Np3PdCs2O12 [R-3m] by r2SCAN+U -> formation enthalpy -2.42 eV atom⁻¹
Li3PtSc3O8 [R-3m] by r2SCAN -> cohesive energy including spin-orbit coupling 5.67 eV atom⁻¹
Y5TaRu6 [Immm] by r2SCAN -> volume-normalised absorption cross-section of a small spherical particle in water over 400–700 nm 15 μm²/μm³, volume-normalised absorption cross-section of a small spherical particle in water over 700–1350 nm 7.8 μm²/μm³
Sn2TiSe6 [C2/m] by r2SCAN+SOC -> r2SCAN Eg w/ SOC 0.16 eV
SrAu5In [I-4m2] by r2SCAN -> mean Bader charge on strontium atoms 1.47 e, mean Bader charge on gold atoms -0.46 e, mean Bader charge on indium atoms 0.83 e
NaBa4Bi3O12 [Im-3m] by r2SCAN shifted to the HSE06 gap -> RI (long-wavelength limit) 2.10, ion-clamped dielectric constant 4.41, n(589 nm) 2.21, threshold energy for direct absorption of 1 per micrometer 2.59 eV, calculated onset–gap separation (E_onset − E_gap) 0.50 eV, threshold energy for direct absorption of 10 per micrometer 3.47 eV
InAu5Pd6 [Cmmm] by r2SCAN -> volume-normalised absorption cross-section of a small spherical particle in water over 400–700 nm 20 μm²/μm³, volume-normalised absorption cross-section of a small spherical particle in water over 700–1350 nm 5.1 μm²/μm³
OsTiSi [Ima2] by r2SCAN -> unscreened plasma frequency 1.92 eV, √⟨v_F²⟩ 2.64 ×10⁵ m/s, λ × ρ0 38.8 ×10⁻¹⁶ Ω m², minimum unscreened plasma frequency 1.34 eV, Drude plasma energy (maximum over directions) 2.59 eV, ρλ product along the best axis 22.9 ×10⁻¹⁶ Ω m²
ZnIr2Ge [P4/mmm] by r2SCAN -> ρλ along the worst axis 23.8 ×10⁻¹⁶ Ω m²
Tl4Mn3InF12 [Im-3m] by r2SCAN+U -> principal component of the electric field gradient at the thallium site -4.19 ×10²¹ V/m², asymmetry parameter of the electric field gradient at Tl 0.00, principal component of the electric field gradient at the manganese site -1.76 ×10²¹ V/m², asymmetry parameter of the electric field gradient at Mn 0.00, magnitude of e²qQ/h at the Mn site 14.0 MHz, highest NQR transition frequency for Mn 4.21 MHz
Bi2SnBa [Cmcm] by r2SCAN+rVV10 -> G-modulus 8.9 GPa, Young's modulus 24.9 GPa, Poisson coefficient 0.39, ρ 8.11 g/cm3, K 38.4 GPa, universal anisotropy 2.7
NpLaRb2O6 [Fm-3m] by r2SCAN -> occupation n_4p per Rb atom 5.9, centre of gravity of the occupied Rb 4p states with respect to the top of the valence band -9.07 eV, occupation n_5d per La atom 1.2, centre of gravity of the occupied La 5d states with respect to the top of the valence band -2.29 eV, occupation n_4f per La atom 0.2, centre of gravity of the occupied La 4f states with respect to the top of the valence band -1.32 eV
CeBaTl2Se4 [P2/m] by r2SCAN+rVV10 -> principal component of the electric field gradient at the barium site -7.08 ×10²¹ V/m², asymmetry parameter of the electric field gradient at Ba 0.91, magnitude of e²qQ/h at the Ba site 40.4 MHz, highest NQR transition frequency for Ba 22.8 MHz
TiLaAs [P4/nmm] by r2SCAN -> bare intraband plasma frequency ħω_p 2.10 eV, lowest unscreened intraband plasma energy over electric-field directions 1.60 eV, position of the lowest plasmon resonance 14.62 eV, solar absorptivity of the opaque material 52 %, visible light transmittance of a 10 nm film 36 %, spectral width of the hyperbolic regime 0.00 eV
LaAsS3 [P21/m] by r2SCAN shifted to the HSE06 gap -> RI (long-wavelength limit) 2.73, ion-clamped dielectric constant 7.47, n(589 nm) 2.97, static electronic birefringence 0.252, Δn at 589 nm 0.328, threshold energy for direct absorption of 1 per micrometer 2.78 eV
PtIr2B2 [I4/mmm] by r2SCAN -> spectral width of the hyperbolic regime 0.67 eV, mean imaginary dielectric constant ε₂ due to interband transitions at wavelengths of 800 to 2500 nm 34
NaSbBr2Cl4 [P42/m] by HSE06 -> calculated direct gap Eg^dir 2.84 eV, bandgap calculated with spin–orbit coupling (SOC) 2.74 eV, calculated minimum vertical band gap in the presence of SOC 2.79 eV
CsRb2InI4 [P2/m] by r2SCAN+rVV10 shifted to the HSE06 gap -> RI (long-wavelength limit) 1.87, ion-clamped dielectric constant 3.50, n(589 nm) 1.95, static electronic birefringence 0.011, Δn at 589 nm 0.014, constringence 16
β-calcium pentafluoroaluminate by r2SCAN -> conduction-band density-of-states effective mass 0.58 m_0, Nc at 300 K 1.1e+19 cm^-3, energy separation to the next conduction band 1.28 eV, mh* 14 m_0, mh* (DOS) 14 m_0, 300 K effective density of valence-band states NV 1.3e+21 cm^-3
Mo2Ti2C3 [C2/m] by r2SCAN -> bulk modulus B0 238 GPa
ZnPdY [P-62m] by r2SCAN -> principal component of the electric field gradient at the yttrium site -0.69 ×10²¹ V/m², asymmetry parameter of the electric field gradient at Y 0.64, principal component of the electric field gradient at the zinc site 1.19 ×10²¹ V/m², asymmetry parameter of the electric field gradient at Zn 0.70, magnitude of e²qQ/h at the Zn site 3.50 MHz, highest NQR transition frequency for Zn 0.973 MHz
MnCuCsSe2 [Cmme] by HSE06 -> calculated bandgap energy 2.85 eV
NpMg2Na3O6 [C2/m] by r2SCAN+U -> mean Na Bader volume 7.9 Å^3, mean Mg Bader volume 4.8 Å^3, mean Np Bader volume 14.9 Å^3, mean O Bader volume 15.6 Å^3
Ga4Ni4Sr3 [I-43m] by r2SCAN -> elastic stiffness C11 131 GPa, elastic stiffness C12 47.3 GPa, elastic stiffness C44 38.1 GPa